DFT results

compound	space group	system	functional	remark	result	experimental value
Cr2AlInSe6	Cm	AFM stacking of FM (001) layers	rev-vdW-DF2	-	highest spin moment of any atom 2.945 Bohr magnetons; energy difference ΔE relative to the ferromagnetically initialised solution 0.09 meV per Cr atom	-
NaLiZnTe2	P3m1	+3% biaxial strain parallel to (0001)	r2SCAN meta-GGA	-	atomic volume 27.3 A^3/atom	-
CaMgCu2As2	P-3m1	same cell size and shape as CaMgCu2P2	HSE06 hybrid DFT	-	density of electronic states g(E) within roughly 0.2 eV on either side of the Fermi level 0.026 states/eV per atom	-
PtCu3	Pm-3m	+3% uniaxial strain along [110], other dimensions held	HSE06 hybrid DFT	doubtful	⟨v_F⟩ 8.531 10⁵ m/s	-
VNi2Te6	C2/m	at 3 GPa	rVV10	-	unit cell dimension a 12.18 angstrom; b-axis length 3.728 angstrom; c 10.61 angstrom; mass per unit volume 7.069 g/cm^3; mean nearest-neighbor separation 2.603 angstrom; minimum first-shell distance around Te 2.569 angstrom	-
IrRu8	I4/mmm	-	SevenNet-l3i5 (machine-learned potential)	-	compression modulus 327 GPa	-
chalcopyrite AgAlSe2	I-42d	[110] axis strained by +1.6%, remaining dimensions unchanged	HSE06 hybrid DFT	-	lowest photon energy hν with α ≥ 10 μm⁻¹ 3.858 eV; reflectance at 589 nm 18.40 %; RI at 589 nm 2.502; absorption index k at 589 nm 0.001; RI at 193 nm 2.388; absorption index k at 193 nm 1.601	unstrained AgAlSe2 (chalcopyrite, I-42d): refractive index 2.47
Cs4Ca2Cl4IBr3	Amm2	under uniaxial strain of +0.5% in the [010] direction	DFT-LDA	-	theoretical minimum direct band gap 4.099 eV	-